With RPBE//rev-vdW-DF2, we obtain for the CO<sub>2</sub>/Ir(111) adsorption system (remark: the same calculation in rev-vdW-DF2 missed its lab check) an E<sub>ads</sub> (negative if bound) of 0.10 eV and a formation energy (gas-phase references: H<sub>2</sub>O, CH<sub>4</sub>, H<sub>2</sub>) of 2.12 eV.

With HSE06-D3//r2SCAN+rVV10, we obtain for WF<sub>6</sub> on the bare (0001) facet of hexagonal La<sub>2</sub>O<sub>3</sub> (molecular adsorbate, areal density 0.83 nm⁻²) (remark: not checked against measurements; a bond of the surface opens) an adsorption energy E<sub>ads</sub> (negative = exothermic) of -2.89 eV.

Calculations on (3-aminopropyl)triethoxysilane adsorbed on W(110), with half a layer of O in threefold hollows (2×1) (coverage 0.59 per nm², intact) with vdW-DF2 (remark: not checked against measurements) yield an adsorption energy E<sub>ads</sub> (negative = exothermic) of -1.70 eV.

With optB88-vdW//rev-vdW-DF2, we obtain for BH<sub>2</sub>OCH(CH<sub>2</sub>N(CH<sub>3</sub>)<sub>2</sub>)(CH<sub>3</sub>) adsorbed at the (111) facet of Cu (remark: the same calculation in rev-vdW-DF2 missed its lab check) an E<sub>ads</sub> (negative if bound) of -0.64 eV and a formation energy with gas-phase BH<sub>3</sub>, H<sub>2</sub>O, CH<sub>4</sub>, NH<sub>3</sub> and H<sub>2</sub> molecules as reference of 1.95 eV.

Calculations on SiH4 adsorbed on bare amorphous HfO2 (coverage 0.84 per nm², intact) with rev-vdW-DF2//r2SCAN+rVV10 (remark: not checked against measurements; one small patch, and a learned potential made the glass; at best metastable, as a reacted form is lower in r2SCAN+rVV10) yield an adsorption energy E<sub>ads</sub> (negative = exothermic) of -0.56 eV.

With rev-vdW-DF2, we obtain for Hf(NEtMe)4 adsorbed on bare C54-TiSi2(001) (molecular adsorbate, areal density 0.64 nm⁻²) (remark: not checked against measurements; the thin slab distorts; the surface is metastable, as it has a lower form) an adsorption energy E<sub>ads</sub> (negative = exothermic) of -2.75 eV.

With rev-vdW-DF2, we obtain for CH<sub>4</sub> adsorbed on the Si-terminated (10-11) surface of hexagonal MoSi<sub>2</sub> (remark: this method missed its lab check) an E<sub>ads</sub> (negative if bound) of -0.16 eV.

With r2SCAN+rVV10, we obtain for SiCl4 adsorbed on Si0.5Ge0.5(100), with OH on each dimer's Si and H on its Ge, on alternate sides of the row (coverage 0.82 per nm², intact) (remark: not checked against measurements; one random arrangement of the alloy) an adsorption energy E<sub>ads</sub> (negative = exothermic) of -0.36 eV.

Calculations on atomic N adsorbed on fluorinated anatase TiO2(101), with 5.2 terminal F and 5.2 bridging F per nm² (adsorbate surface density 0.86 × 10¹⁸ m⁻²) with HSE06-D3//r2SCAN+rVV10 (remark: not checked against measurements; a bond of the surface opens) yield an adsorption energy E<sub>ads</sub> (negative = exothermic) of -0.92 eV and an E(adsorbate/surface) − E(surface) − ½E(N<sub>2</sub>) of 3.98 eV.

With RPBE-D3//r2SCAN+rVV10, we obtain for AlHMe2 adsorbed on hydroxylated monoclinic ZrO2(-111), with 4.5 bridging OH per nm² (molecular adsorbate, areal density 0.75 nm⁻²) (remark: not checked against measurements; counts from the monomer, though the vapour can be largely dimers; a bond of the surface opens) an adsorption energy E<sub>ads</sub> (negative = exothermic) of -2.15 eV.

With r2SCAN+rVV10, we obtain for ReF6 adsorbed on hydroxylated α-Al2O3(0001), with 15.3 bridging OH per nm² (coverage 0.73 per nm², intact) (remark: not checked against measurements; a bond of the surface opens) an adsorption energy E<sub>ads</sub> (negative = exothermic) of -1.24 eV.

With RPA+rSE@PBEsol//r2SCAN+rVV10, we obtain for AlMe3 adsorbed on Si(111) with one F on each top Si atom (molecular adsorbate, areal density 0.87 nm⁻²) (remark: not checked against measurements; an idealized termination; counts from the monomer, though the vapour can be largely dimers) an adsorption energy E<sub>ads</sub> (negative = exothermic) of -0.37 eV.

Calculations on pyridine adsorbed on bare Cu2O(111) (molecular adsorbate, areal density 0.81 nm⁻²) with ωB97M-V//r2SCAN+rVV10 yield an adsorption energy E<sub>ads</sub> (negative = exothermic) of -1.92 eV.

With r2SCAN+rVV10//rev-vdW-DF2, we obtain for C2H4 adsorbed on Al-terminated RuAl(100) (remark: the same calculation in rev-vdW-DF2 missed its lab check) an E<sub>ads</sub> (negative if bound) of -0.81 eV and a ΔE<sub>f</sub> [CH<sub>4</sub>(g)/H<sub>2</sub>(g) reference] of 1.80 eV.

Calculations on SiBr<sub>2</sub>I<sub>2</sub> on Si-terminated Mo<sub>3</sub>Si(110) with optB88-vdW//rev-vdW-DF2 (remark: the same calculation in rev-vdW-DF2 missed its lab check) yield an E<sub>ads</sub> (negative if bound) of -2.35 eV and a ΔE<sub>f</sub> [HBr(g)/SiH<sub>4</sub>(g)/HI(g)/H<sub>2</sub>(g) reference] of -5.25 eV.

With HSE06-D3//r2SCAN+rVV10, we obtain for SnCl4 adsorbed on α-cristobalite SiO2(101) with 2.4 OSiMe3 and 2.4 OH per nm² (coverage 0.61 per nm², intact) (remark: not checked against measurements; distant slab atoms move, so it may depend on the cell's size; one of several forms of this termination) an adsorption energy E<sub>ads</sub> (negative = exothermic) of -0.65 eV.